Calculated properties

When rhombohedral Zn2Cd2HgS5 (space group R3m) (+3% biaxial strain in the (0001) plane, other dimensions held) is calculated with GGA-PBEsol, the hole effective mass (harmonic mean over directions) is 0.232 m_0, the energy relative to the unstrained structure is 16.91 meV per atom and the average in-plane stress (tensile positive) is 3.713 GPa.